{"compound": "Cu2GaAlSe4", "space_group": "Aem2", "method": "PET-OMat-S (machine-learned potential)", "atomic volume [Å3/atom]": 23}
{"compound": "SiCAs2", "space_group": "Pmn21", "method": "r2SCAN+D3(BJ)", "formation enthalpy [eV per atom]": 0.5}